At the PBE0-D3(BJ) level, the gas-phase reaction SI2 → SI + I shows a R(S-I_LG) in the reactant, LG = leaving group of 2.373 Å, a sum of Wiberg-Mayer bond orders to the leaving ligand of 0.99, an inverse compliance constant of the breaking bond of 198 N/m, an atoms-in-molecules (AIM) charge on the leaving ligand in the reactant of 0.11 e and an electronic dissociation energy with fragments kept at their geometries in the reactant of 198 kJ mol⁻¹.